First-principles data

Ca2PtGaO6 [R-3, rhombohedral] (under an applied pressure of 8 GPa) was studied in DFT-r2SCAN (remark: without LO-TO splitting), where its top zone-centre optical mode equals 791 cm^-1. Ga2Al2As3Sb [C2, monoclinic] ((001) in-plane biaxial strain of -2%) was studied in HISS (remark: without LO-TO splitting), where its top zone-centre optical mode equals 380 cm^-1. Within DFT-PBEsol, MgFeF6 [R-3, rhombohedral] (remark: without LO-TO splitting) is found to have a top zone-centre optical mode of 614 cm^-1. tetragonal tungsten trioxide [P4/ncc, tetragonal] (-1.5% strain applied along the [110] axis) was studied in DFT-r2SCAN (remark: without LO-TO splitting), where its top zone-centre optical mode equals 1081 cm^-1.